First-principles data

DFT-PBE gives Ga$_2$Al$_2$Bi$_3$As (Fmm2, #42) (remark: doubtful: it includes the strain energy of another functional's geometry) an energy of mixing from GaAlBi2 and GaAlAs2 in the P-4m2 structure of 25.65 meV/atom.
DFT-PBE gives Ga$_2$Al$_2$BiAs$_3$ (Fmm2, #42) (remark: doubtful: it includes the strain energy of another functional's geometry) an energy of mixing from GaAlBi2 and GaAlAs2 in the P-4m2 structure of 35.94 meV/atom.
DFT-PBE predicts that GaAlBiAs (I2$_1$2$_1$2$_1$, #24) (remark: doubtful: it includes the strain energy of another functional's geometry) has an energy of mixing from GaAlBi2 and GaAlAs2 in the P-4m2 structure of 30.85 meV/atom.